Simulation summary

Ir on Ga's site in wurtzite GaN (P63mc) (charge 0, spin 1, about Cs symmetry, nucleus: Ga with 4 N at 1.93 to 1.96 Å, 3.2 Å from the atom with the most spin) was studied in r2SCAN on HSE06 geometries (remark: the isotropic part lacks core polarization; in a test radical the isotropic part was over 25% off the all-electron value), where its Fermi contact term for ⁶⁹Ga equals -12.9 MHz and its anisotropic part (A∥ − a_iso)/2 of the ⁶⁹Ga hyperfine interaction equals 0.72 MHz.